Calculated properties

When tetragonal SrScNiAs₂ (I-4m2, no. 119) is calculated with HSE06 (remark: without LO-TO splitting), the highest zone-center phonon frequency is 310 cm⁻¹. When orthorhombic SnGe₅ (Imm2, no. 44) (+4.5% biaxial strain in the (010) plane, other dimensions held) is calculated with LDA (remark: without LO-TO splitting), the highest zone-center phonon frequency is 256 cm⁻¹. When trigonal In₂Al₄P₃As₃ (P3m1, no. 156) (-1% biaxial strain in the (0001) plane) is calculated with PBEsol (remark: without LO-TO splitting), the highest zone-center phonon frequency is 452 cm⁻¹. When trigonal AcScTeO₆ (P312, no. 149) (+2% uniaxial strain along [0001], other dimensions held) is calculated with HSE06 (remark: without LO-TO splitting), the highest zone-center phonon frequency is 708 cm⁻¹.